First-principles data

| compound | space group | case | theory | remark | result |
|---|---|---|---|---|---|
| bare Ru(0001) | - | reaction [CO2]H* + RuO4 → [CO2]ORuO2(OH)* at a full inhibitor layer of HCOOH (bound by HCOOH → CHO2* + ½ H2; 7.6 per nm²), 1.57 nm² cell, gas at 10 Pa | transition-state theory on rev-vdW-DF2//r2SCAN+rVV10 | not checked against measurements; with estimated vibrations | Arrhenius activation energy of the reaction from the adsorbed state (250 °C) 1.06 eV; log10 of the rate constant of the reaction from the adsorbed state in s⁻¹ (250 °C) 3.0; log10 of the reverse rate constant in s⁻¹ (250 °C) -3.7; log10 of the reaction probability per collision (250 °C) -4.2 |
| bond scission of adsorbed CH₃C(N)N that gives CH₃CN* and N* on cobalt (0001) | - | - | harmonic transition-state theory on rev-vdW-DF2 | this method missed its lab check on barriers; the program warned about an electronic state | log10 of the forward rate constant in s⁻¹ (200 °C) 5.2; log10 of the forward rate constant in s⁻¹ (300 °C) 6.7; log10 of the forward rate constant in s⁻¹ (400 °C) 7.7; log10 of the backward rate constant in s⁻¹ (300 °C, per site at unit coverages) 2.9 |
| alpha-quartz silica | P3₂21, No. 154 | Al_Si center, charge 0, spin 1/2, about C1 symmetry, nucleus: Si with 4 O at 1.59 to 1.67 Å, 1.67 Å from the atom with the most spin | DD-PBE0 on HSE06 geometries | HSE06, which gave the structure, may spread the hole too far | net spin on the atom (in its Voronoi cell) -0.009 electrons |
| polar orthorhombic ZrO₂ (space group 29) with cation-site Ga at 6.25% and compensating O vacancies on 1.56% of the O sublattice | - | all stresses relaxed to zero, one SQS model Zr₃₀Ga₂O₆₃, homogeneous (not domain-wall) switching with polar and spacer layers swapped | r2SCAN+rVV10 | this method missed its lab check; real films switch at far lower fields | intrinsic coercive field from the path's steepest slope (forward) 6.6 MV/cm; intrinsic coercive field from the path's steepest slope (backward) 3.4 MV/cm |
| fluorinated wurtzite ZnO(10-10), with 11.9 F per nm² | - | reaction Zn* + F* + NH3(g) → Zn(NH2)* + HF(g) at a top Zn atom (originally bonded to 4 F and 1 O), 1.34 nm² cell | ωB97M-V//r2SCAN+rVV10 | not checked against measurements; the surface is metastable, as it has a lower form | reaction energy of the ligand's uptake -0.02 eV |
| silicon (100) surface, 2×1 dimer reconstruction, with one hydrogen atom on each dimer atom | - | MoOF4 adsorbed, cell footprint 1.18 nm² | transition-state theory on HSE06-D3(BJ)//r2SCAN+rVV10 | not checked against measurements; an electron probably moves on adsorption | Arrhenius activation energy of molecular desorption (250 °C) 0.44 eV; log10 of the rate constant of molecular desorption in s⁻¹ (150 °C) 11.0; log10 of the rate constant of molecular desorption in s⁻¹ (250 °C) 12.0; log10 of the rate constant of molecular desorption in s⁻¹ (350 °C) 12.7; log10 of the rate constant of molecular desorption in s⁻¹ (450 °C) 13.1 |
| adsorbed Ru(CO)₄ on the Ru/Si-terminated (110) surface of CsCl-type RuSi | - | - | detailed balance with unit sticking on rev-vdW-DF2 | this method missed its lab check on binding energies | log10 of the desorption rate constant in s⁻¹ (200 °C) -16.8; log10 of the desorption rate constant in s⁻¹ (300 °C) -10.8; log10 of the desorption rate constant in s⁻¹ (400 °C) -6.5 |
| amorphous InGaZnO4 of low density (5.53 g/cm³) | - | Zn atom (bonded to 4 O; 3.18 Å from the defect) at an O vacancy holding one H (charge -1; as H on metal; the missing O was bonded to 1 Ga and 2 Zn; nearest metals Ga at 1.6 Å, Zn at 2.4 Å, Zn at 2.8 Å, Zn at 3.3 Å and Ga at 3.3 Å) | r2SCAN meta-GGA | such values missed their lab check; a learned potential made the glass; metals trap two of the electrons, and in HSE06 such forms are almost never as stable as charge +1 | quadrupole coupling C_Q of ⁶⁷Zn -21.8 MHz; field-gradient asymmetry η 0.20 |
| CH₂C(CH₂)NCHC adspecies on the Si termination of NiSi₂(111) | - | - | optB88-vdW//rev-vdW-DF2 | the same calculation in rev-vdW-DF2 missed its lab check | formation energy (against CH4(g), NH3(g) and H2(g)) 5.97 eV |
| 4H-SiC (P63mc) with As on 2.08% of the Si sites (1.0×10²¹ cm⁻³) | - | periodic array of neutral dopants, site beside 4 C (quasi-cubic), at the undoped r2SCAN lattice, site symmetry 3m, no spin-orbit coupling | HSE06 on r2SCAN geometries | this method missed its lab check; another form is close in energy, and other methods may prefer it | theoretical change in the band gap (undoped host with as many electrons in jellium) -0.034 eV; optical effective mass (undoped host with as many electrons in jellium) 0.416 m_e; unscreened plasma energy (undoped host with as many electrons in jellium) 1.83 eV |
| the aqueous cleavage of the Ge-H bond of GeH(GeH3)2-H (a cluster model of germanium) by OH⁻ | - | no further explicit waters, etchant at 1 mol/L, direct path with no adduct | LC-ωPBE-D3(BJ)/SMD//B3LYP-D4 | this method missed its lab check; the change with temperature is unreliable; rough, as its top isn't a saddle; with so few waters the separated reactants lie too high, so the etchant seems too reactive; ωB97M-V's barriers for Ge and SiGe are far above those from measured etch rates | log10 of the Eyring rate per bond in s⁻¹ (80 °C, 1 mol/L of etchant) -0.6 |
| bare AlN(10-10) | - | band of the antisymmetric deformation of CH3 bonded to N (mixed with the umbrella of CH3 bonded to N; the lower in wavenumber of 2 such; 2 modes per cell) at the reacting site after the step SiMe3(NMe2) → SiMe3* + NMe2*, cell covering 0.9 square nanometres | r2SCAN+rVV10 | the product may have lower forms | share of the named motion in the band 58 % |